- V_O–N pair near the monoclinic HfO2(001)/amorphous SiO2 heterointerface, d = 5.9 Å from interface 1 into m-HfO2: hybrid DFT (HSE06) (remark: one site in one model; not checked against measurements) Eb(N) at constant q = +2 (vs. free N atom, Eb > 0 means bound) 1.97 eV, Eb(N) at constant q = +1 (vs. free N atom, Eb > 0 means bound) 4.01 eV, Eb(N) at constant q = 0 (vs. free N atom, Eb > 0 means bound) 5.95 eV, Eb(N) at constant q = -1 (vs. free N atom, Eb > 0 means bound) 9.28 eV, binding energy (positive if bound) relative to a free N atom (Fermi level at mid-gap of monoclinic HfO2) 4.76 eV, binding energy (positive if bound) relative to a free N atom (Fermi level at the CBM of monoclinic HfO2) 9.16 eV
- V_O with added N near the a-HfO2/a-InGa3Zn2O8 interface, 2.0 Å deep in a-HfO2, measured from interface 1: HISS (remark: one site in one model; includes a wider rearrangement of the stack; a lower state of another sort isn't counted; a lower structure may be missing; the defect moves or rebonds away from this site; not checked against measurements) binding energy with respect to atomic N (positive = exothermic binding) at EF = EV of amorphous InGa3Zn2O8 10.84 eV, energy required to remove the N atom to a free atom, with the Fermi level at midgap of amorphous InGa3Zn2O8 5.12 eV
- oxygen-vacancy–nitrogen complex near the interface of Al2O3-capped Al0.25Ga0.75N(0001), depth 1.1 Å in a-Al2O3 from interface 2 with the N face (000-1) of Al0.25Ga0.75N: HISS (remark: one site in one model; the defect moves or rebonds away from this site; not checked against measurements) Eb(N) at constant q = +1 (vs. free N atom, Eb > 0 means bound) 5.39 eV, Eb(N) at constant q = 0 (vs. free N atom, Eb > 0 means bound) 6.11 eV, Eb(N) at constant q = -1 (vs. free N atom, Eb > 0 means bound) 8.01 eV, nitrogen binding energy referenced to the isolated atom (Fermi energy at the center of the Al0.25Ga0.75N bandgap, positive if favorable) 6.11 eV, nitrogen binding energy referenced to the isolated atom in the n-type limit (Fermi energy at the CBM of Al0.25Ga0.75N, positive if favorable) 8.01 eV
- O vacancy plus N close to the interface between amorphous Al2O3 and a MoS2 monolayer, 1.5 Å deep in a-Al2O3, measured from interface 1: HSE06+D3(BJ) (remark: one site in one model; includes a wider rearrangement of the stack; a lower structure may be missing; its depth differs with its charge; not checked against measurements) E_bind (free N atom reference, >0 = bound), EF at midgap of single-layer MoS2 2.50 eV
- V_O+N near the SiO2/Si0.75Ge0.25(001) interface, with the Si0.75Ge0.25 strained to Si, at a depth of 0.3 Å in the Si0.75Ge0.25 from interface 1: HISS (remark: one site in one model; the defect moves or rebonds away from this site; not checked against measurements) binding energy with respect to free atomic nitrogen (positive if favorable) for a Fermi level at the Si0.75Ge0.25 valence band edge 5.90 eV
- V_O with added N near the a-HfO2/a-Al2O3 interface, 0.1 Å deep in a-Al2O3, measured from interface 1: HISS (remark: one site in one model; the defect moves or rebonds away from this site; a lower structure may be missing; a nearby site is lower; a lower state of another sort isn't counted; includes a wider rearrangement of the stack; an unsure charge correction; its depth differs with its charge; not checked against measurements) binding energy with respect to atomic N (positive = exothermic binding) at EF = EV of amorphous HfO2 6.35 eV
- an O vacancy with added N near the interface of amorphous ZrO2 on amorphous SiO2, 1.2 Å into the amorphous ZrO2 from interface 1: DFT (r2SCAN) (remark: one site in one model; not checked against measurements) Eb(N) at constant q = 0 (vs. free N atom, Eb > 0 means bound) 5.65 eV, binding energy Eb referenced to an isolated N atom, positive for a bound state, for the Fermi level at the conduction band minimum of amorphous ZrO2 8.43 eV